Computed values

[WC] PdIn2 in Fddd, (010) surface, 9.8 Å film: E_vac − E_F = 3.97 eV
[DFT (LDA)] Ti4IrAu in P4/mmm, (110) surface, 4.3 Å film: electronic density of states near the Fermi level (within about 0.2 eV) = 1.849 states/eV per atom